Simulation summary

Task: estimate the rev-vdW-DF2 result for NiAu3 (space group P4/mmm, no. 123).
Answer: electronic DOS in a window of about ±0.2 eV centered on the Fermi energy 0.562 states/eV per atom and avg. Fermi velocity vF 5.262 10⁵ m/s

Q: What does DFT-HSE06 give for V5Si (space group Cmmm, no. 65) (remark: without LO-TO splitting)?
A: The highest phonon wavenumber at q = 0 (without LO–TO splitting) is 409 1/cm.

Q: What does HISS give for zinc-blende BN (+3.6% uniaxial strain along [001])?
A: The computed bandgap energy is 6.26 eV.
In the lab, unstrained BN (cubic, F-43m) shows a band gap of 6.4 eV.

Q: What does PBEsol+U give for Y2Ni2GeSi (space group P-6m2)?
A: The V/N is 17.5 Å³ per atom.

Q: What does DFT-r2SCAN give for Cs3LaSc2S6 (space group Cm) (remark: doubtful)?
A: The harmonic mean of the directional hole effective masses is 0.805 mₑ.

Task: estimate the DFT-HSE06 result for CsLiTeO4 (space group F-43m, no. 216).
Answer: computed minimum direct energy gap 4.856 eV

Q: What does HISS give for BeB2C2 (space group Pnnm, no. 58)?
A: The computed minimum direct energy gap is 3.070 eV.

Task: estimate the DFT-PBEsol result for Sr4In6O12Te (space group I-43m, no. 217).
Answer: lowest zone-centre optic mode frequency (negative when imaginary) 28.66 1/cm and double refraction (ne − no) 0.000

Q: What does DFT-r2SCAN give for YHgGa2Al (space group F222, no. 22)?
A: The V/N is 19.9 Å³ per atom.

Q: What does DFT-HSE06 give for LaPdAs (space group F-43m, no. 216) (on the lattice of LaPdSb)?
A: The avg. NN distance rNN is 2.949 Å and the average of the 4 shortest interatomic distances from the As site is 2.949 Å.

Task: estimate the TPSS result for RbHS (space group P21/m, no. 11).
Answer: V/N 28.0 Å³ per atom

Task: estimate the r2SCAN+D3(BJ) result for ZrVBr6 (space group P-31m, no. 162) (at 3 GPa).
Answer: maximum zone-centre phonon frequency ω_max of the modelled cell 290.2 1/cm and largest single-site spin moment (m_max) 2.460 Bohr magnetons

Q: What does DFT-PBEsol give for AgZn2InO4 (space group I-42m, no. 121) (-1% uniaxial strain along [110])?
A: The lowest zone-centre optic mode frequency (negative when imaginary) is 34.95 1/cm.

Q: What does DFT (LDA) give for SiGe (space group P-6m2)?
A: The lowest zone-centre optic mode frequency (negative when imaginary) is 61.26 1/cm.

Q: What does DFT-r2SCAN give for Cd2SeTe (space group I-42d) (at 2 GPa)?
A: The lowest zone-centre optic mode frequency (negative when imaginary) is 32.84 1/cm.

Task: estimate the MACE-MPA-0 (machine-learned potential) result for GeS2 (space group I-42d) (+2.4% biaxial strain in the (110) plane, other dimensions held).
Answer: lowest zone-centre optic mode frequency (negative when imaginary) 82.34 1/cm